Calculated properties

With r2SCAN, we obtain for iron on the indium site (FeIn) in tetragonal ordered In₀.₅Al₀.₅P [#115] a number of singly occupied orbitals in the 0 charge state of 5, a number of singly occupied orbitals in the -1 charge state of 4, a m_loc(Fe), q = 0, PAW-sphere projection of 3.62 Bohr magnetons and a m_loc(Fe), q = -1, PAW-sphere projection of 3.26 Bohr magnetons.